RPBE predicts that zinc grain boundary diffusion in fcc rhodium at the Σ9 (221)[1-10] symmetric tilt GB (remark: the same calculation in r2SCAN missed its lab check) has a segregation energy relative to the most stable site in bulk Rh (negative = favourable) of -0.11 eV.

r²SCAN gives diffusion of Si along the coincidence interface between Rh(111) and Ti-terminated TiN(111) (domain-matched at 16:13 surface unit cells, 13.9° twist, TiN carrying strains of -0.4% and -0.4%) (remark: this method missed its lab check; an idealized interface) a segregation energy relative to the most stable site in bulk Rh (negative = favourable) of 0.03 eV.